Simulation summary

reaction cyclo[C(CHCH)CHCHCHCH]* → cyclo[C(CHC)CHCHCHCH]* + H* on Al-terminated Ni2Al3(10-11) by RPBE//rev-vdW-DF2 (remark: not checked against measurements) → ΔEr (each adsorbed species calculated separately) -0.20 eV
hydroxylated (0001) surface of hexagonal La2O3 with 10.0 OH groups per nm², Ti atom (in C4H13N2OTi; bonded to O and 2 N, and to 2 O of the surface) of the adsorbed product of the step O-Ti(NMe2)3* + H2O → O-Ti(NMe2)2(OH)* + HNMe2 (earlier: Ti(NMe2)4 binds at O-H and loses NMe2 as HNMe2), 0.83 nm⁻² coverage by r²SCAN ΔSCF on r²SCAN+rVV10 geometries (remark: its lab check passed, but had no case like this; one of several forms of this termination; the surface is metastable, as it has a lower form; its calibration, in a metal, may not carry over; the product may have lower forms; a little less sure, as it converged slowly; less sure for a transition metal in a compound) → BE(Ti 2p3/2) relative to E_vac of the surface prior to adsorption (single-line experimental calibration) 459.90 eV
Rh/β-Mo2N(001) (single adatom, clean surface) by rev-vdW-DF2 → shortest interatomic distance to N at the top of the lowest hopping barrier 1.98 Å, transition-state height above the clean surface's topmost atom, for the lowest-barrier hop 1.50 Å, Bader charge at the saddle point for the most favorable hop -0.23 e, unsigned Hirshfeld spin moment of the adatom in the transition state for the easiest hop 0.00 Bohr magnetons
(010) surface of θ (C2/m) Al2O3, Δμ_H2O = -1.5 eV (vs. the gas-phase H2O molecule, 0 K), most stable termination identified by r²SCAN+rVV10 (remark: this method missed its lab check) → specific surface energy 1.75 J/m^2
interstitial oxygen near the interfaces of SiO2 with the two polar faces of GaN, site in GaN, distance to interface 1 = 0.1 Å, GaN(0001) of Ga polarity next to SiO2, q = 0: bound to 2 Si, q = -2: bound to 2 Ga by TASK (remark: one site in one model; the same calculation in HSE06 missed its lab check) → energy of the -1/-2 transition level relative to the valence-band edge of GaN 1.58 eV
bare Co(0001), intact adsorbed AlEt3, coverage 1.19 per nm² by r²SCAN on r²SCAN+rVV10 geometries (remark: partly dissociated, with a bond stretched by over 18%; at best metastable, as a reacted form is lower) → adsorbate-modified work function 4.16 eV
fluorite CaF2, Br_i migration, path: the lowest for long-range travel, charge +1 by r2SCAN (remark: not checked against measurements) → Em 1.08 eV, volume of migration, defined as +∂Em/∂p -4.1 Å^3, strain derivative of the migration barrier for biaxial strain in the (001) plane (tensile positive), minimum over orientations 29 meV/%, strain derivative of the migration barrier for biaxial strain in the (001) plane (tensile positive), maximum over orientations 40 meV/%, min. dE_m/dε over orientations (uniaxial stress ∥ [110], tensile ε > 0) -33 meV/%, (∂Em/∂ε)_max over orientations, uniaxial stress along [110], tension positive 54 meV/%
Y,Ta-codoped polar orthorhombic HfO2 (Pca2₁) with 6.25% Y and 6.25% Ta on the cation sites, biaxially strained (+2%) (001) film, single Hf28Y2Ta2O64 SQS, coherent polarization reversal, O-crossing path through Pbcm (cation planes traversed) by PBEsol (remark: the same calculation in r2SCAN+rVV10 missed its lab check; real films switch at far lower fields) → homogeneous-switching coercive field from the path's steepest slope, forward 17.0 MV/cm, ideal coercive field from the steepest point of the switching energy profile, backward 17.3 MV/cm
the first transition state in the aqueous cleavage of the Si-N bond of Si(CH3)(OH)2-NHSiH3 (a cluster model of SiCN) by H2F3⁻, 3 further explicit waters, etchant at 1 mol/L, associative path; at this point: Si-F forms by ωB97M-V/SMD//B3LYP-D4 → Wiberg bond order (WBO) of the silicon–nitrogen bond to the leaving group 0.55, IAO atomic charge at the Si centre 1.78 e, intrinsic atomic orbital (IAO) charge of the departing nitrogen -0.96 e, WBI of the forming Si–F bond 0.20
free-standing (001) slab of tetragonal (P42/nmc) Hf0.5Zr0.5O2 with 6 cation layers, uncapped, strained +1.5% along both in-plane axes, Hf and Zr each occupying every other cation plane, face indexed on a 3.6 × 3.6 × 5.2 Å lattice by r²SCAN+rVV10 (remark: not checked against measurements; it may have no barrier to the lower form; only metastable; the k-mesh can miss a band edge) → Eea relative to the bulk conduction-band edge (mean of both sides) 3.42 eV
N_O near the SiO2/Al0.25Ga0.75N polar-face interfaces, interface 2, Al0.25Ga0.75N (000-1) (N face)/amorphous SiO2, d = 5.5 Å into the SiO2, site bonded to 2 Si atoms by HISS (remark: one site in one model; its depth differs with its charge; the same calculation in HSE06 missed its lab check) → energy of the 0/-1 transition level relative to the valence-band edge of Al0.25Ga0.75N 3.40 eV
gaseous Sr(allyl)2, name: bis(allyl)strontium by binary-encounter-Bethe (BEB) theory on G0W0 levels//ωB97X-D3(BJ) (remark: not checked against measurements) → electron-impact total ionization cross section (TICS) at 50 eV 20.9 Å², electron-impact total ionization cross section (TICS) at 70 eV 21.2 Å², electron-impact total ionization cross section (TICS) at 100 eV 20.0 Å², electron-impact total ionization cross section (TICS) at 200 eV 15.2 Å², electron-impact total ionization cross section (TICS) at 500 eV 8.66 Å², electron-impact total ionization cross section (TICS) at 1000 eV 5.18 Å²
α-quartz SiO2 (P3221), Ir on Si's site, charge -1, spin 1, about C2 symmetry, nucleus: Ir with 4 O at 1.94 to 1.95 Å, part of the defect and with the most spin by HSE06 (remark: transition-metal guests' couplings missed their lab check; the orbital term is left out, and may be large; the isotropic part lacks core polarization; in a test radical the isotropic part was over 25% off the all-electron value) → anisotropic ¹⁹³Ir hyperfine constant b (A∥ = a + 2b) 7.33 MHz
amorphous In2O3, O atom (bonded to 3 In; 3.96 Å from the defect) at an O vacancy holding two H (charge 0; as two H on metals; the missing O was bonded to 4 In; nearest metals In at 2.1 Å, In at 2.2 Å, In at 2.4 Å, In at 2.9 Å and In at 3.9 Å) by LAK on r²SCAN geometries (remark: such values missed their lab check; a learned potential made the glass) → ¹⁷O NMR quadrupolar coupling parameter C_Q 4.46 MHz
amorphous InGaZnO4 cooled from the melt at 270 K/ps, O atom (of those within 4 Å) whose 1s level changes most at an O vacancy (charge +2) by r²SCAN ΔSCF (remark: not checked against measurements; a learned potential made the glass; some sites aren't minima in HSE06; some sites include a lasting rearrangement of the glass) → 1σ spread of the O 1s core-level binding-energy shift over 34 sites 0.56 eV
Ni (Fm-3m), I interstitial defect (I_i), FM, other low-energy site, I-for-Ni kick-out, I bonded to 12 Ni, Ni sublattice locally displaced, 0.36 Å from the nearest undistorted Ni site by RPBE → net Bader charge of iodine 0.02 e, Bader atomic volume of iodine 17.5 Å^3, I magnetic moment 0.02 Bohr magnetons, total magnetic moment difference M_defect − M_perfect -3.5 Bohr magnetons